DFT results

Task: estimate the r2SCAN result for polar orthorhombic (Pca21) ZrO2 with V on 6.25% of the cation sites and N on 3.12% of the anion sites (stress-free, one quasi-random Zr30V2O62N2 cell, single domain, axis 1 the long one and 3 along the polarization as counted from fluorite) (remark: not checked against measurements).
Answer: piezoelectric charge coefficient (d31) -7.8 pm/V, piezoelectric charge coefficient (d32) -2.9 pm/V, piezoelectric charge coefficient (d15) -7.5 pm/V and piezoelectric charge coefficient (d24) 9.6 pm/V